[r2SCAN] tetragonal Zn4RhNi5 (P4/mmm, tetragonal): Ni 3d electron count per atom (filled states) = 9.0, occupied Ni 3d band center relative to the Fermi level = -1.85 eV, Rh 4d electron count per atom (filled states) = 8.3, occupied Rh 4d band center relative to the Fermi level = -3.13 eV, Zn 3d electron count per atom (filled states) = 10, occupied Zn 3d band center relative to the Fermi level = -7.46 eV
[r2SCAN] orthorhombic RhFe5Hf6 (Immm, orthorhombic): volume per atom = 16 A^3/atom
[r2SCAN] tetragonal Pd3Hf5 (P4/mmm, tetragonal): C11 = 209 GPa, C12 = 96.5 GPa, C13 = 121 GPa, C33 = 178 GPa, C44 = 61.3 GPa, C66 = 56.3 GPa
[r²SCAN+rVV10 shifted to the HSE06 gap] monoclinic AgCsPS3 (C2/m, monoclinic): absorption threshold for vertical transitions at α = 1 μm⁻¹ = 3.11 eV, theoretical energy difference ΔE (absorption onset minus band gap) = 0.18 eV, absorption threshold for vertical transitions at α = 10 μm⁻¹ = 4.11 eV, α at 589 nm (direct transitions only) = 0.00 per μm, ideal PCE at 0.5 μm absorber thickness (direct transitions only) = 3.2 %
[r2SCAN] Mn2FeSe4 (C2/m): nearest-neighbour Fe–Se distance = 2.53 angstrom, nearest-neighbour Mn–Se distance = 2.54 angstrom
[r2SCAN] cubic RuVTa2 (Fm-3m, cubic): compression modulus = 232 GPa
[r2SCAN] UNpFeIr (F-43m): density of states at the Fermi level with spin-orbit coupling = 0.60 per eV per atom
[r²SCAN+rVV10] rhombohedral SnCdRb2Br6 (R-3, rhombohedral): volume per atom = 34 A^3/atom
[r2SCAN] tetragonal ZnAu5Cu4 (P4/mmm, tetragonal): R(450 nm) = 51 %, R(550 nm) = 69 %, R(633 nm) = 82 %, R(650 nm) = 84 %
[r²SCAN+U] NaMnScF6 (P42nm): spontaneous magnetization = 0.48 T
[r2SCAN] orthorhombic Ag5Ca2 (Ibam, orthorhombic): ε2 at 0.5 eV excluding the intraband (Drude) term = 136, ε2 at 0.75 eV excluding the intraband (Drude) term = 57, ε2 at 1 eV excluding the intraband (Drude) term = 37, ε2 at 1.25 eV excluding the intraband (Drude) term = 19, ε2 at 1.5 eV excluding the intraband (Drude) term = 11, ε2 at 2 eV excluding the intraband (Drude) term = 6.5
[r2SCAN] cubic In2CuS4 (Fd-3m, cubic): Cu 3d electron count per atom (filled states) = 9.6, occupied Cu 3d band center relative to the Fermi level = -1.96 eV, In 5s electron count per atom (filled states) = 0.9, occupied In 5s band center relative to the Fermi level = -6.05 eV, In 5p electron count per atom (filled states) = 1.6, S 3p electron count per atom (filled states) = 4.7
[r2SCAN] monoclinic Na4Li5B3O9 (C2/c, monoclinic): C11 = 109 GPa, C12 = 47.1 GPa, C13 = 46.5 GPa, C22 = 134 GPa, C23 = 39.1 GPa, C33 = 129 GPa
[r²SCAN+rVV10] monoclinic Bi3GaIn4 (C2/m, monoclinic): mean atoms-in-molecules (AIM) basin volume for In = 26.5 Å^3, mean atoms-in-molecules (AIM) basin volume for Ga = 21.6 Å^3, mean atoms-in-molecules (AIM) basin volume for Bi = 32.1 Å^3
[r²SCAN+rVV10] monoclinic HgAgI (Pm, monoclinic): hole eff. mass (18° from a) = 0.49 mₑ, hole effective mass at 18 degrees from the direction perpendicular to the ab plane = 1.7 mₑ, mh* along b = 3.6 mₑ
[r2SCAN] monoclinic Zr8O2N3 (C2/m, monoclinic): absorptive part ε2 of the interband dielectric function averaged from 800 to 2500 nm = 28
[r2SCAN] orthorhombic Zn3Y2Si (Pmm2, orthorhombic): theoretical band gap = 0.0 eV
[r2SCAN] tetragonal Cu2Ni5Mo (I4/mmm, tetragonal): absolute value of eQV_zz/h at the copper nucleus = 0.483 MHz, maximum copper nuclear quadrupole resonance (NQR) frequency = 0.241 MHz
[r2SCAN] tetragonal Pt3IrCa2Si4 (P-4m2, tetragonal): mean Bader effective charge QB of Ca = 1.42 e, mean Bader effective charge QB of Ir = -1.29 e, mean Bader effective charge QB of Pt = -1.82 e, mean Bader effective charge QB of Si = 0.98 e
[r2SCAN] Y4MgAu (F-43m): total spin magnetization with SOC = 0.46 μB per formula unit
[r²SCAN+SOC] orthorhombic Ba(OH)2·3H2O (Pnma, orthorhombic): valence-band spin splitting = 0.00 meV, valence-band linear Rashba/Dresselhaus spin-splitting coefficient = 0.00 eV Å, conduction-band spin splitting = 0.00 meV, linear spin-splitting coefficient of the conduction band = 0.00 eV Å
[r2SCAN] rhombohedral Sr3NaSbO6 (R-3c, rhombohedral): modulus of elasticity in shear = 57.5 GPa, Young's modulus of elasticity = 144 GPa, Poisson ratio = 0.26, theoretical density = 5.23 g/cm³, incompressibility K = 98.9 GPa, elastic anisotropy index Aᵁ = 0.07
[r2SCAN] MgAl6O10 (Cm): C11 = 392 GPa, C12 = 130 GPa, C13 = 99.7 GPa, C22 = 407 GPa, C23 = 100 GPa, C33 = 405 GPa
[r2SCAN] LaSnOS2 (P4/nmm): Sn 5p electron count per atom (filled states) = 1.4, occupied Sn 5p band center relative to the Fermi level = -3.59 eV, O 2p electron count per atom (filled states) = 4.6, occupied O 2p band center relative to the Fermi level = -2.40 eV, S 3p electron count per atom (filled states) = 4.6, occupied S 3p band center relative to the Fermi level = -2.59 eV
[r²SCAN+rVV10] monoclinic C10H24Cl2GeP2 (C2/c, monoclinic): hole effective mass at 19 degrees from the direction perpendicular to the ab plane = 19 mₑ, mh* along b = 33 mₑ, hole eff. mass (19° from a) = 36 mₑ
[r²SCAN+rVV10] monoclinic TbTl2KCl6 (P2_1/c, monoclinic): Vzz(K) = 1.06 ×10²¹ V/m², EFG asymmetry parameter η at the K site = 0.28, absolute value of eQV_zz/h at the potassium nucleus = 1.55 MHz, maximum potassium nuclear quadrupole resonance (NQR) frequency = 0.786 MHz, Vzz(Tl) = 4.10 ×10²¹ V/m², EFG asymmetry parameter η at the Tl site = 0.65
[r2SCAN] Ac3Ga5SiO14 (P3): mean Bader effective charge QB of Ga = 1.95 e, mean Bader effective charge QB of Ac = 2.35 e, mean Bader effective charge QB of Si = 3.30 e, mean Bader effective charge QB of O = -1.44 e
[r2SCAN] trigonal MgBi2Ba3O9 (P-3m1, trigonal): C11 = 219 GPa, C12 = 65.3 GPa, C13 = 62.3 GPa, C33 = 228 GPa, C44 = 71.5 GPa, C14 = 5.7 GPa
[r²SCAN+U+rVV10] NaLi2TiBr6 (P1): electron DOS mass mde = 5.0 mₑ, 300 K effective density of conduction-band states NC = 2.8e+20 cm^-3, energy offset of the next same-spin conduction band = 0.03 eV, energy offset to the CBM of the other spin channel = 0.68 eV, hole effective mass = 4.9 mₑ, hole density-of-states effective mass = 3.6 mₑ
[r²SCAN+rVV10] monoclinic Pb6As2PI3 (C2/m, monoclinic): volume per atom = 32 A^3/atom
[r²SCAN+rVV10 shifted to the HSE06 gap] C12H10CuN2O6 (Cc): n(589 nm) nearly ⊥ bc = 1.63, real part of the refractive index for E ∥ b at 589 nm = 1.99, n(589 nm) at 9° from c = 2.02
[r2SCAN] monoclinic scandium(III) sulfide (C2/m, monoclinic): C44 = 41.4 GPa, C55 = 42.0 GPa, C66 = 45.0 GPa, C15 = -3.9 GPa, C25 = 6.2 GPa, C35 = 0.6 GPa